Simulation summary

crystal, space group, case, theory, remark, result
monoclinic ZrO2, P21/c, "Nb on Zr's site next to Sc on Zr's site, charge -1, spin 1/2, about C1 symmetry, nucleus: O with 1 Nb at 2.13 Å and 3 Zr at 2.16 to 2.28 Å, 2.13 Å from the atom with the most spin", r2SCAN on HSE06 geometries, in a test radical the isotropic part was over 25% off the all-electron value, a_iso(¹⁷O) -0.64 MHz; ¹⁷O dipolar hyperfine coupling T (A∥ = a_iso + 2T) -2.15 MHz
monoclinic HfO₂, No. 14, "tungsten–yttrium defect pair (W_{Hf}–Y_{Hf}), charge 0, spin 1/2, about C1 symmetry, nucleus: O with 1 W at 2.11 Å and 3 Hf at 2.17 to 2.27 Å, 2.11 Å from the atom with the most spin", DD-PBE0 on HSE06 geometries, -, a_iso(¹⁷O) -0.38 MHz; ¹⁷O dipolar hyperfine coupling T (A∥ = a_iso + 2T) -4.88 MHz; C_Q(¹⁷O) -2.37 MHz; local spin population from Voronoi analysis 0.037 electrons
α-Al₂O₃, -, "zinc–copper defect pair (Zn_{Al}–Cuᵢ), charge +1, spin 1/2, about C1 symmetry, nucleus: O with 3 Al at 1.84 to 1.96 Å, 1 Cu at 2.09 Å and 1 Zn at 2.11 Å, 2.09 Å from the atom with the most spin", r2SCAN on HSE06 geometries, in a test radical the isotropic part was over 25% off the all-electron value, a_iso(¹⁷O) 4.74 MHz; ¹⁷O dipolar hyperfine coupling T (A∥ = a_iso + 2T) -0.53 MHz
ordered Hf₀.₅Zr₀.₅O₂, No. 7, "lanthanum–tantalum defect pair (La_{Hf}–Ta_{Hf}), polar orthorhombic phase, Hf and Zr in alternate (001) planes, charge -1, spin 1/2, about C1 symmetry, nucleus: O with 1 Ta at 2.14 Å, 2 Zr at 2.15 to 2.26 Å and 1 Hf at 2.26 Å, 2.14 Å from the atom with the most spin", PBEsol on HSE06 geometries, -, a_iso(¹⁷O) 2.17 MHz; ¹⁷O dipolar hyperfine coupling T (A∥ = a_iso + 2T) -3.53 MHz; C_Q(¹⁷O) 0.94 MHz; local spin population from Voronoi analysis 0.042 electrons